DFT results

Task: estimate the r2SCAN+rVV10 on r2SCAN geometries result for interstitially incorporated Ta in amorphous Si₃N₄ (charge state +4, EF at midgap, averaged over the lowest-energy site of each cell) (remark: not checked against measurements; a learned potential made the glass; the guest binds to a flaw of the glass in some cells).
Answer: dissolution energy relative to bulk Ta 4.94 eV and formation energy with μ_Ta set to the energy of an isolated Ta atom -3.37 eV

Task: estimate the HISS result for Mg on Hf's site near the interface of monoclinic HfO2(001) on amorphous SiO2 (1.2 Å into the monoclinic HfO2 from interface 2, at a site bonded to 7 O) (remark: one site in one model; the same calculation in HSE06 missed its lab check).
Answer: height of the -1/-2 charge-state transition level above the valence band maximum of monoclinic HfO₂ 2.34 eV

Q: What does HSE06 on r2SCAN geometries give for an O atom (bonded to 4 Zn at 1.92 to 1.98 Å) in amorphous In-Zn oxide (In:Zn = 1:2) (defect-free, quenched sample 3) (remark: such values missed their lab check; a learned potential made the glass)?
A: The ¹⁷O quadrupolar coupling constant C_Q is -3.50 MHz.

Q: What does rev-vdW-DF2 give for the band of the O-H stretch of OH bonded to Hf (the 2nd highest in wavenumber of 3 such; one mode per cell) at the reacting site before the step Hf-O-H* + TiCl4 → Hf-O-TiCl3* + HCl (earlier: HfCl4 binds at O-H and loses Cl as HCl, then H2O replaces the grafted group's Cl with OH, releasing HCl (three times)) on α-cristobalite SiO2(101) with 4.9 single silanols per nm² (1.6 nm² cell) (remark: not checked against measurements)?
A: The integrated IR absorption intensity per cell, polarised along the surface normal is 0.6 km/mol.

Q: What does r2SCAN+rVV10 give for the etch step (*Ge)(*GeH)GeBr2 + Br(g) → (*GeH)GeBr3 + *Ge• (Br• breaking the Ge-Ge back bond; once the site has reacted with 1 HBr) on Ge(110) with one H bonded to every outermost Ge atom (lateral cell area of 1.36 nm²) (remark: without the halogen atom's spin-orbit coupling)?
A: The zero-point energy correction to the reaction energy, from separated reactants to product is 0.02 eV.

Q: What does r2SCAN meta-GGA give for an O atom (bonded to 3 Ga; 2.05 Å from the defect) at an O vacancy holding two H (charge 0; as two H on metals; the missing O was bonded to 3 Ga; nearest metals Ga at 1.7 Å, Ga at 1.9 Å, Ga at 2.1 Å, Zn at 2.9 Å and Ga at 3.0 Å) in amorphous GaZnO_x (Ga/Zn = 5/1) (remark: not checked against measurements; a learned potential made the glass; with the core hole its sign may differ)?
A: The initial-state oxygen 1s core-electron binding energy minus its mean value in the film without defects is -0.32 eV and the initial-state chemical shift of the O 1s XPS binding energy from the same atom's defect-free value is 0.17 eV.

Task: estimate the r2SCAN meta-GGA result for a defect pair of a substitutional Mg impurity at the Hf site and a vacant O site in monoclinic HfO₂ (O site with Hf coordination number 3 and average bond distance 2.08 Å, supercell moment 0 μB for charge 0, 1 μB for charge -1, metastable atomic arrangement for charge 0) (remark: this method missed its lab check).
Answer: (0/1−) CTL above the VBM 3.60 eV and (0/1−) CTL below the CBM 0.98 eV

Task: estimate the harmonic transition-state theory on r2SCAN+rVV10//rev-vdW-DF2 result for the reaction Cu(P(CH3)3)(Cp)* → Cu(cyclo[CCHCHCHCH])(P(CH3)3)* + H* on Al-terminated θ-CuAl2(001) precovered with 2.7 CH3CH(CH2)CH3 per nm² (simulation cell of 1.83 nm² in the surface plane) (remark: the same calculation in rev-vdW-DF2 missed its lab check on clean surfaces' barriers; the barrier may be far too high, as the path may not begin at the reactant's lowest pose; the surface itself rearranges; the search may have missed a lower arrangement of the layer; may be too fast, as any rise to the separated fragments isn't counted).
Answer: log10(reaction probability per collision from the gas) at 300 °C, site blocking by the layer ignored 0.0

Task: estimate the DFT (PBEsol) result for the band of the skeletal bend at B bonded to two F and two Rh (mixed with the symmetric B-F stretch of F bonded to B; the higher in wavenumber of 2 such; one mode per cell) at the reacting site before the step F* + BF2* → BF3 (earlier: BF3 dissociates at its bond to F) on pristine Rh(111) (lateral cell size 1.0 nm²) (remark: such values missed their lab check in r2SCAN+rVV10).
Answer: ν̃_harm 534 1/cm

Task: estimate the r2SCAN ΔSCF on r2SCAN+rVV10 geometries result for an F atom (bonded to Cu of the surface) of reacted HF (split into F (on Cu) and H (on O)) on pristine Cu₂O (111) facet (surface concentration Γ = 0.81 nm⁻²) (remark: not checked against measurements; another termination may be more stable; the surface is metastable, as it has a lower form; includes a rearrangement of the slab; other products may be lower).
Answer: ΔBE(F 1s) vs. F bonded to H in HF(g) -6.31 eV, ΔBE_initial(F 1s) vs. F bonded to H in HF(g) -1.77 eV and screening contribution to the F 1s binding energy shift with respect to F bound to H in gaseous HF -4.54 eV

Q: What does PBEsol on r2SCAN geometries give for an extra Ir atom in amorphous GeSe (mean over cells' lowest sites) (remark: not checked against measurements; a learned potential made the glass; inside a band)?
A: The (3+/1+) CTL above the VBM is -0.05 eV.

Task: estimate the r2SCAN-D4/SMD//B3LYP-D4 result for Si–Si bond cleavage in the silicon cluster model SiH₂F-SiH₃ by HF and H₃O⁺ in aqueous solution (3 extra explicit H2O, [preassociated etchant] = 1 M, associative mechanism) (remark: this method missed its lab check; in ωB97M-V/SMD it lies below a neighboring minimum, so is no barrier from that side).
Answer: ΔG at 25 °C from the separated reactants to the first transition state (Si–F bond formation with hydrogen transfer) 43.6 kJ/mol